AgLiZr<sub>4</sub> (P4/mmm, tetragonal)
functional: HSE
calculated bandgap energy: 0.00 eV

Ag<sub>3</sub>Al (P6<sub>3</sub>/mmc, hexagonal)
functional: HSE
calculated bandgap energy: 0.00 eV

SnGe5Se5Te (P3m1), at 0.5 GPa
functional: HSE
calculated bandgap energy: 0.60 eV

O<sub>4</sub>SbSc (I4<sub>1</sub>/a, tetragonal)
functional: HSE
calculated bandgap energy: 4.50 eV

Cu<sub>2</sub>Ga<sub>2</sub>STe<sub>3</sub> (C2, monoclinic), (001) biaxial strain, ε<sub>∥</sub> = +2%, ε<sub>⊥</sub> = 0
functional: DSH+SOC
calculated bandgap energy: 1.43 eV

ordered NaCl<sub>0.75</sub>Br<sub>0.25</sub> (Pm-3m, cubic)
functional: DD-RSH-CAM
calculated bandgap energy: 8.39 eV

ordered In<sub>0.6</sub>Al<sub>0.4</sub>As (R3m, rhombohedral), at 3 gigapascals
functional: HSE
calculated bandgap energy: 1.26 eV

KRbSe (P4/nmm, tetragonal)
functional: HSE
calculated bandgap energy: 2.74 eV